## aqueous [Ni(NH3)6]³⁺, octahedral, doublet
B3LYP-D4/C-PCM with no outer waters results
shortest Ni–ammine bond distance: 1.958 Å
longest Ni–N_ammine distance: 2.174 Å